First-principles data

Task: estimate the DFT (r2SCAN) result for intermetallic Y5Pd2Sn (space group I4/mcm).
Answer: number of electrons outside the atoms per formula unit 0.22

Q: What does hybrid DFT (HSE06) give for La3Ni2O6 (space group I4/mmm)?
A: The calculated band-gap energy is 2.56 eV.

Q: What does r²SCAN+rVV10 give for CrO2F2 (space group C2/m)?
A: The formation enthalpy is -1.93 eV/atom.

Q: What does DFT (r2SCAN) give for ordered BeTe0.5Se0.5 (space group I-42d)?
A: The n_o is 2.514 and the n (E ∥ c) is 2.518.

Q: What does r²SCAN + spin-orbit coupling give for Mn2Co3Ge (space group Cmmm)?
A: The magneto-crystalline anisotropy energy density K_MCA is 0.097 MJ/m³ and the E_MAE is 0.0084 meV per magnetic atom.

Q: What does r²SCAN + spin-orbit coupling give for orthorhombic Cr7C3?
A: The magneto-crystalline anisotropy energy density K_MCA is 0.086 MJ/m³ and the E_MAE is 0.0085 meV per magnetic atom.

Q: What does DFT (r2SCAN) give for the 193Ir Mössbauer effect in intermetallic Zr6IrAu (space group I4/mmm)?
A: The QS(Ir) is -2.59 mm/s, the principal EFG component V_zz at the Ir site is -16.8 ×10²¹ V/m² and the asymmetry parameter of the electric field gradient at Ir is 0.00.

Q: What does DFT (r2SCAN) give for the 197Au Mössbauer effect in intermetallic Pd2Pt3Au (space group C2/m)?
A: The QS(Au) is 0.12 mm/s, the principal EFG component V_zz at the Au site is 1.12 ×10²¹ V/m² and the asymmetry parameter of the electric field gradient at Au is 0.46.